Computed values

formula, space group, system, theory, volume [Å3/atom]
silver nickel fluoride Ag3Ni2F7, "I4/mmm, tetragonal", at p = 16 GPa, BEEF-vdW, 12.0
Cd4HgMgSe4Te2, "Pmm2, orthorhombic", at p = 1.5 GPa, DFT (PBEsol), 29.0
barium molybdenum selenide BaMoSe3, "P6_3/mmc, hexagonal", at p = 4 GPa, DFT (PBEsol), 23.2
intermetallic Cu10AlIn, "P-62m, hexagonal", +1% isotropic strain within the (0001) plane, PET-OMat-S (machine-learned potential), 13.0